Computed values

| Crystal | Space group | Theory | Result |
|---|---|---|---|
| Co5IrPt6 | Immm | r2SCAN | mean Bader charge on cobalt atoms 0.61 e; mean Bader charge on iridium atoms -0.12 e; mean Bader charge on platinum atoms -0.49 e |
| C8H16Au2N8Ni | C2/m | r2SCAN+rVV10 | mean Bader charge on nickel atoms 1.24 e; mean Bader charge on gold atoms 0.30 e; mean Bader charge on carbon atoms 0.59 e; mean Bader charge on nitrogen atoms -1.26 e; mean Bader charge on hydrogen atoms 0.22 e |
| Cd3LaP3 | P6_3/mmc | r2SCAN | mean Bader charge on lanthanum atoms 1.71 e; mean Bader charge on cadmium atoms 0.61 e; mean Bader charge on phosphorus atoms -1.18 e |
| GaHfIrSc | P4mm | r2SCAN | mean Bader charge on scandium atoms 1.53 e; mean Bader charge on hafnium atoms 1.52 e; mean Bader charge on iridium atoms -1.96 e; mean Bader charge on gallium atoms -1.09 e |
| Al2BiSr5 | I4/mcm | r2SCAN | mean Bader charge on strontium atoms 1.22 e; mean Bader charge on aluminum atoms -1.87 e; mean Bader charge on bismuth atoms -2.24 e |
| Se8Zr5 | Cm | r2SCAN+rVV10 | mean Bader charge on zirconium atoms 1.81 e; mean Bader charge on selenium atoms -1.13 e |
| CrMo2Ti | F-43m | r2SCAN | mean Bader charge on titanium atoms 1.16 e; mean Bader charge on molybdenum atoms -0.56 e; mean Bader charge on chromium atoms -0.04 e |
| Au3La5 | C2/m | r2SCAN | mean Bader charge on lanthanum atoms 1.14 e; mean Bader charge on gold atoms -1.90 e |
| Lu2Zn17 | P6_3/mmc | r2SCAN | mean Bader charge on lutetium atoms 1.60 e; mean Bader charge on zinc atoms -0.19 e |
| AcHf2LiN4 | Cmcm | r2SCAN | mean Bader charge on lithium atoms 0.84 e; mean Bader charge on actinium atoms 2.00 e; mean Bader charge on hafnium atoms 2.37 e; mean Bader charge on nitrogen atoms -1.89 e |
| BiCa2 | I4/mmm | r2SCAN+rVV10 | mean Bader charge on calcium atoms 1.28 e; mean Bader charge on bismuth atoms -2.13 e |
| Al2La3MoO9 | P-3m1 | r2SCAN+U | mean Bader charge on lanthanum atoms 2.14 e; mean Bader charge on aluminum atoms 2.60 e; mean Bader charge on molybdenum atoms 1.95 e; mean Bader charge on oxygen atoms -1.51 e |